DFT results

Task: estimate the PET-OMat-S (machine-learned potential) result for Ta4WCN4 [P3m1].
Answer: atomic volume 11 A^3/atom

Q: What does DFT (PBEsol) give for Sr₂HfSnO₆ [#123] (at a pressure of 10 GPa)?
A: The a is 4.017 Å, the c lattice constant is 7.981 Å, the ρ_calc is 7.330 g/cm3, the ⟨dNN⟩ is 2.163 Å, the shortest center-to-vertex distance in the Sr coordination polyhedron is 2.819 Å and the maximum distance from Sr to its first-shell neighbors is 2.843 Å.

Task: estimate the DFT (PBEsol) result for ordered Zr₀.₂₅Ti₀.₇₅Si₂ [#21].
Answer: atomic volume 14 A^3/atom

Q: What does DFT-LDA give for VWO5 [Pmn21] (-2.4% biaxial strain in the (001) plane)?
A: The density of states within about 0.4 eV of the Fermi energy is 0.280 states/eV per atom, the spin polarization near the Fermi level is 54.09 % and the highest spin magnetic moment among all atomic sites is 0.667 μB.